| formula | symmetry | case | method | remark | result |
|---|---|---|---|---|---|
| Ge(110) surface with all other sites capped by H | - | band of the Ge-H stretch of GeH bonded to three Ge (3 modes per cell) at the reacting site after the step H2S(g) → SH* + H* (at two bonded surface atoms (bare Ge and bare Ge)), 1.4 nm² cell | r2SCAN+rVV10 | the product may have lower forms | ω_harm (intensity-weighted mean) 2055 cm⁻¹; Morse-corrected vibrational frequency 1974 cm⁻¹; harmonic frequency of the deuterated isotopologue (D replacing H) 1463 cm⁻¹ |
| the product complex of the gas-phase reaction RuCp2 + SiH(NH2)3 → RuHCp + Si(NH2)3(cyclo[CHCHCHCHCH]) | - | singlet; second reactant: a molecular model of a hydride on nitride; surface modeled: silicon nitride | PBE0-D3(BJ)//ωB97X-D3(BJ) | not checked against measurements | H(298 K) − ΣH(free reactants, 298 K) 72.1 kJ/mol |
| amorphous WO3, OH coverage 4.1 nm⁻² (native WOx model) | - | reaction O-H* + SiMe2(NMe2)2 → O-SiMe2(NMe2)* + HNMe2 (with further changes of bonds; SiMe2(NMe2)2 = bis(dimethylamino)dimethylsilane), 1.46 nm² cell | r2SCAN+rVV10 | one patch of a glass that a learned potential made; other bonds change too | newly formed Si-O bond length in the product 1.61 Å |
| a-In–Ga–Zn–O with cation ratio In:Ga:Zn = 4:1:1 | - | In atom (bonded to 5 O at 2.05 to 2.19 Å) (the lower in coupling of 2 such), defect-free, quenched sample 4 | DFT (r2SCAN) | such values missed their lab check, which had only other elements; a learned potential made the glass | C_Q (e²qQ/h) of ¹¹⁵In -190 MHz; electric field gradient asymmetry parameter 0.46 |
| intermetallic Ta2Be | I4/mcm | r2SCAN structure | r2SCAN+SOC + Boltzmann transport with a constant mean free path | the same calculation in r2SCAN missed its lab check | weak-field ordinary Hall coefficient at 295 K with the magnetic field along the a axis 1.78 ×10⁻¹⁰ m³/C; RH (ordinary, B → 0, B ∥ c, T = 295 K, negative if electron-like) 5.06 ×10⁻¹⁰ m³/C; direction-averaged ordinary low-field Hall coefficient RH at 295 K (negative for electrons) 2.87 ×10⁻¹⁰ m³/C |
| cubic Sc2O3 | Ia-3 | N on O's site next to a vacancy of Sc, charge +2, C1 symmetry, local vibrational mode: the highest of 3 | RPBE at r2SCAN's lattice | its lab check passed, but had no case like this | wave number within the harmonic approximation 1283 cm⁻¹ |
| Ir(111) with a quarter monolayer of O adsorbed at fcc hollows in a (2×2) pattern | - | C atom (in C5MoO5; bonded to O, and to 3 Ir of the surface) of reacted Mo(CO)6 (split into C5MoO5 (on Ir and O) and CO (on Ir)), coverage 0.98 per nm² | RPBE ΔSCF on r2SCAN+rVV10 geometries | not checked against measurements; other products may be lower | chemical shift ΔEb of the C 1s photoelectron line after adding the work function of the surface without adsorbates, taking C attached to O and Mo in gas-phase Mo hexacarbonyl as zero -2.06 eV |
| amorphous In-Ga-Zn oxide (In:Ga:Zn = 1:3:6) | - | Zn atom (bonded to 4 O and 1 H; to 4 O without the defect; 1.75 Å from the defect) at an O vacancy holding one H (charge -1; as H on metal; the missing O was bonded to 1 Ga and 3 Zn; nearest metals Zn at 1.4 Å, Zn at 1.4 Å, Zn at 1.6 Å, Zn at 3.4 Å and Zn at 3.4 Å) | HSE06 on r2SCAN geometries | such values missed their lab check; a learned potential made the glass; metals trap two of the electrons, and in HSE06 such forms are almost never as stable as charge +1 | zinc-67 quadrupolar coupling C_Q 9.2 MHz |
| gallium zinc oxide (amorphous, 1 Ga per 1 Zn) | - | Zn atom (bonded to 4 O; 3.97 Å from the defect) at interstitial H (charge -1; as a hydroxyl; nearest metals Ga at 2.2 Å, Ga at 2.4 Å, Zn at 2.4 Å, Zn at 2.6 Å and Zn at 2.7 Å) | DFT (r2SCAN) | not checked against measurements; a learned potential made the glass; metals trap two of the electrons, and in HSE06 such forms are almost never as stable as charge +1; includes a lasting rearrangement of the glass; without the cell's charged background, about 0.2 eV higher per unit of positive charge; with the core hole its sign may differ | Zn 1s binding energy shift in the initial-state approximation, relative to the Zn mean in the pristine film -0.42 eV; defect-induced initial-state shift in the Zn 1s binding energy of the same atom -0.08 eV |
| NiAl(110) slab, initially bare, with Cl surface coverage of 8.7 atoms per square nanometre | - | 0.92 nm² cell | rev-vdW-DF2//r2SCAN+rVV10 | r2SCAN+rVV10 missed its lab check on level shifts | work function Φ 4.97 eV; change in work function from the unmodified surface 0.08 eV |
| water-solvated [RuO3(OH)(H2O)] complex | - | trigonal bipyramidal, doublet | B3LYP-D4/C-PCM with 12 explicit outer waters | spin-contaminated | mean distance from ruthenium to its oxo oxygen atoms 1.708 Å; average Ru–O distance to the hydroxo ligands 1.924 Å; average ruthenium–water bond length 2.181 Å; average number of hydrogen bonds donated to outer-sphere water molecules 3; average number of hydrogen bonds accepted from outer-sphere water molecules 2 |
| reaction Rh(Me-amd)(CO)2* + H* → Rh(CO)2* + HMe-amd* on Rh(111) | - | HMe-amd: N,N'-dimethylacetamidine, Me-amd: N,N'-dimethylacetamidinate | optB88-vdW//rev-vdW-DF2 | this method puts whole depositions too far uphill | energy of reaction with all species adsorbed separately -0.01 eV |
| a-Al2O3 (7.2 OH/nm²) | - | reaction O-[C3H9Si]* + Mo(NMe2)4 → O-Mo(NMe2)3* + [C3H9Si]NMe2 (Mo(NMe2)4 = tetrakis(dimethylamido)molybdenum) at a full inhibitor layer of (dimethylamino)trimethylsilane (bound by SiMe3(NMe2) + H* → SiC3H9* + C2H7N; 2.7 per nm²), less one molecule per cell,, 1.11 nm² cell | optB88-vdW//r2SCAN+rVV10 | not checked against measurements; an unconfirmed saddle; one patch of a glass that a learned potential made; the slab has a lower form | transition-state energy relative to the separated reactants 0.85 eV; ΔE‡ (from the adsorbed state) 2.03 eV |
| β-Si3N4(0001) with 6.0 NH2 and 6.0 NH per nm² | - | band of the scissor of NH2 bonded to Si (6 modes per cell) at the reacting site after the step N-MoF5* + NH3 → N-MoF4(NH2)* + HF (earlier: MoF6 binds at N-H and loses F as HF; one surface proton had also moved), 1.5 nm² cell | DFT (PBEsol) | not checked against measurements; the product may have lower forms | out-of-plane IR intensity per cell 110 km/mol |
| S_Ir in IrSi(011) (Si-terminated, site depth 0.6 Å) | - | axes b < a < c, S relaxes off the site | RPBE on rescaled rev-vdW-DF2 geometries | the same calculation in rev-vdW-DF2 missed its lab check on pure metals; reference state: a whole plane shifted sideways, so it may depend on the slab's size | segregation energy relative to the equivalent site 3.5 Å below the surface (negative if this site is favored) -1.77 eV |
| wurtzite Al0.75Sc0.25N(0001) capacitor with Co(0001) electrodes under short-circuit boundary conditions | - | 8 cation planes thick, ordered alloy with zigzag chains of the rarer cation, hcp Co strained to fit the film, abrupt single-domain model | RPBE on r2SCAN+rVV10 geometries | the same calculation in HSE06 missed its lab check; an electrode reconstructed | EC − EF at the interface that the polarisation points away from 1.77 eV; electron SBH at the interface on the head side of the polarization vector 2.06 eV; depth of the valence-band maximum below the electrode Fermi level (P away from the interface) 1.98 eV; hole barrier Φh at the interface with positive bound polarization charge 1.70 eV |